{"compound": "adsorbate-free Cu(111)", "system": "surface Cu atom (bonded to 9 Cu, and to S of the adsorbate; 0.1 Å above the adsorbate-free surface's top heavy atom; one of 2 alike) beside the adsorbed product of the step EtSH → SEt* + H* (EtSH dissociates at a bond to H), coverage 1.14 × 10¹⁴ cm⁻²", "method": "RPBE ΔSCF on r²SCAN+rVV10 geometries", "remark": "its lab check passed, but had no case like this; the product may have lower forms", "EB(Cu 2p3/2) (EF = 0, calibrated to one experimental line) [eV]": 932.74, "binding energy offset of the copper 2p3/2 photoemission peak from the substrate's own peak [eV]": -0.07}